{"compound": "monoclinic ZrO₂", "space_group": "P2₁/c", "system": "titanium–carbon defect pair (TiZr–CO), C1-symmetric defect at the 4-fold O site, q = -2", "method": "RPBE at r2SCAN's lattice", "remark": "the structure may be metastable in r2SCAN", "d(C–Ti) at the defect [Å]": 1.896}